First-principles data

Calculations on HCO on Ru(0001) with 11.8 preadsorbed F atoms per nm² (surface cell area 1.02 nm²) with rev-vdW-DF2 yield a shortest bond from adsorbate C to surface Ru of 2.06 Å, a shortest bond from adsorbate O to surface Ru of 2.09 Å, a C-H bond length within the adsorbate of 1.11 Å and a C-O bond length within the adsorbate of 1.23 Å.